First-principles data

Task: estimate the PBE+U result for orthorhombic Gd2HfO5 [Cmcm].
Answer: mean atomic volume 16.3 Å3/atom

Q: What does TPSS give for BaSrZr2O6 [Fm-3m] (at 16 GPa)?
A: The mean atomic volume is 13.5 Å3/atom.